Calculations on CoIrMnGe [F-43m] (at 9 GPa) with WC yield a total magnetic moment per atom of 1.25 μ_B/atom.

With r²SCAN, we obtain for Ti2Au3 [P4/nmm] a total magnetic moment per atom of 0.11 μ_B/atom.